K$_6$NbPSe$_8$ [No. 146] was studied in PBE, where its volume per atom equals 33 Å^3/atom.